Q: What does PET-OMat-S (machine-learned potential) give for Cu3Al (space group Pmmn) (-0.5% (010) biaxial strain)?
A: The E_strain is 0.384 meV atom⁻¹ and the average in-plane normal stress (+ tensile, − compressive) is -0.961 GPa.

Q: What does PBEsol give for a sheet of W3S5Te (-0.75% biaxial strain in its plane)?
A: The E_strain is 1.941 meV atom⁻¹ and the mean normal membrane stress (tension positive) is -1.296 N/m.